Calculations on the H₃PO₄-assisted Si(NHSiH₃)₂(NH₂)-NHSiH₃ + H2O reaction (aqueous Si–N cleavage, silicon nitride cluster model) (3 additional explicit water molecules, 1 M etchant, associative mechanism) with r2SCAN-D4/SMD//B3LYP-D4 (remark: this method missed its lab check) yield a ΔG(separated reactants → reactant complex) at 25 °C of -5.6 kJ/mol, a ΔG of TS1 for Si-O bond formation at 25 °C with respect to the separate reactants of 31.8 kJ/mol, a ΔG of the first intermediate (adduct) vs. separated reactants at 25 °C of 8.7 kJ/mol, a G_rel of the 2nd TS (2 H transfers, T = 25 °C, zero at isolated reactants) of 10.6 kJ/mol, a Gibbs free energy of the second intermediate (adduct) relative to the separated reactants at 25 °C of -16.1 kJ/mol and a ΔG(TS3, Si–N cleavage) vs. separated reactants at 25 °C of -11.5 kJ/mol.
With RPBE//rev-vdW-DF2, we obtain for RuOF* → RuO* + F* on Ru(0001) precovered with 7.9 O/nm² (slab area 1.02 × 10⁻¹⁴ cm² per cell) (remark: the barrier may be too high, as the path starts above the reactants' lowest state) an activation energy (Ea) relative to the adsorbed reactant state of 1.17 eV, an Ea of the reverse step, with the products adsorbed apart as the reference of 0.32 eV and a transition-state energy relative to that on the clean surface, both referenced to the gas phase of 1.44 eV.
With B3LYP-D4/C-PCM, we obtain for the intermediate in the aqueous cleavage of the Si-C bond of Si(CH2SiH3)2F-CH2SiH3 (a cluster model of SiC or SiCO) by acid hydrolysis with H3O⁺ (3 further explicit waters, etchant at 1 mol/L, direct path with no adduct; at this point: with the bond whole) a d(Si–C) for the bond to the leaving group of 2.008 Å.
Calculations on an O atom (bonded to 4 In at 2.14 to 2.32 Å) in amorphous In2O3 (defect-free, quenched sample 2) with r²SCAN (remark: such values missed their lab check; a learned potential made the glass; the sign means little, as η is near 1) yield a C_Q (e²qQ/h) of ¹⁷O of -1.55 MHz and an EFG asymmetry parameter η of 0.99.
Calculations on an O atom (bonded to 2 In, 1 Ga and 1 Zn; 3.90 Å from the defect) at interstitial H (charge -1; as a hydroxyl; nearest metals Zn at 2.5 Å, Ga at 2.5 Å, Zn at 2.5 Å, In at 2.6 Å and In at 2.8 Å) in a-InGaZnO (In:Ga:Zn = 3:1:1) with r²SCAN (remark: not checked against measurements; a learned potential made the glass; it may ionize in a larger cell; metals trap two of the electrons, and in HSE06 such forms are almost never as stable as charge +1; includes a lasting rearrangement of the glass; without the cell's charged background, about 0.2 eV higher per unit of positive charge; with the core hole its sign may differ) yield an initial-state O 1s core-level binding energy shift relative to the O average in the defect-free film of 0.36 eV and an initial-state chemical shift of the O 1s XPS binding energy from the same atom's defect-free value of -0.15 eV.
Calculations on the etch step *MoOF2 + *F → MoOF3(g) (the Mo is an adatom, and takes F from the terrace) on F-covered Mo(110) (0.9 F atoms per nm² on the terrace) (periodic surface cell, 1.12 nm² in area) with r2SCAN+rVV10 (remark: not checked against measurements; a structure isn't fully relaxed; the open-shell product is less sure) yield a max_(i<j) (Ej − Ei) along the reaction path, including desorption of 4.71 eV.
With optB88-vdW//r2SCAN+rVV10, we obtain for the reaction HfCl4 → HfCl3* + Cl* at a full inhibitor layer of acetylacetone (enol) (bound by Hacac → C5H7O2* + ½ H2; 2.7 per nm²), less one molecule per cell, on bare Co(0001) slab (1.47 nm² of surface per supercell) (remark: not checked against measurements; from a constrained structure, not a true saddle) a saddle-point energy relative to the isolated reactants of -1.57 eV, a reaction barrier from the adsorbed state of 0.46 eV and a TS energy on the inhibited surface relative to that on the uninhibited surface, each at its best site of 0.19 eV.
Calculations on MoF₆ on Si-terminated tetragonal MoSi₂(112) with 16.9 preadsorbed Si atoms/nm² (slab area 1.24 × 10⁻¹⁴ cm² per cell) with rev-vdW-DF2 (remark: the layer rearranges into a lower form than its reference; the layer has a lower arrangement that the search missed) yield a net charge of the adsorbed species by Bader analysis of -1.53 e, an adsorption-induced work function shift Δφ of 1.00 eV and a highest harmonic vibrational frequency of the adsorbate of 690 cm⁻¹.
With PBEsol + non-self-consistent spin-orbit coupling on rescaled r2SCAN geometries, we obtain for an unsupported (001) film with a thickness of 1.95 nm, made of tetragonal WSi₂ (tungsten disilicide) (I4/mmm) (15 atomic planes, Si termination top and bottom, bulk-truncated d12(Si–W) = 1.29 Å, 300 K, I ∥ [110]) (remark: not checked against measurements) a ballistic conductance per width G/W at -0.2 eV relative to the Fermi level of 8.30 G₀/nm, a ballistic conductance per width G/W at -0.1 eV relative to the Fermi level of 6.17 G₀/nm, a ballistic conductance per width G/W at +0.1 eV relative to the Fermi level of 7.23 G₀/nm and a ballistic conductance per width G/W at +0.2 eV relative to the Fermi level of 9.05 G₀/nm.
With HSE06//r2SCAN+rVV10, we obtain for hydroxylated bixbyite Y₂O₃ (111) slab, 3.1 bridging OH per nm², 0.5 OH per nm² replaced by Cl (periodic surface cell, 1.94 nm² in area) a vacuum level offset between the modified and unmodified surfaces (modified minus unmodified), referenced to the bulk-like region of the slab of 0.35 eV.
With rev-vdW-DF2, we obtain for the reaction CH3NC(CH3)NCH* + O* → CH3NC(CH3)NC* + OH* on Ni(111) a C–H distance in the transition state, breaking bond of 1.43 Å, a length of the forming H-O bond in the transition state of 1.26 Å, an absolute value of the transition-state imaginary frequency, frozen slab of 1616 cm⁻¹, a q_Bader(ads) at the TS of -1.22 e and a ΔE_ZPE‡ for the forward reaction of -0.16 eV.
Calculations on the gas-phase reaction [Cd(NMe2)2]2 → 2 Cd(NMe2)2 with PBE0-D3(BJ) (remark: not checked against measurements) yield a ΔH_diss at 298 K of 126.8 kJ/mol and an entropy of reaction at 298 K and 1 bar of 190 J/(mol K).